Computed values

| formula | symmetry | functional | result |
|---|---|---|---|
| In7N2P4As | R3m | PBEsol | lowest optical phonon at the zone centre (negative if imaginary) 27.52 cm⁻¹ |
| monoclinic Co2PdNi2 | C2/m | PBEsol+DMFT | largest lasting moment of a d shell in the paramagnet 1.338 μB; largest instantaneous moment of a d shell 1.781 μB; mass enhancement of the quasiparticles 3.157 |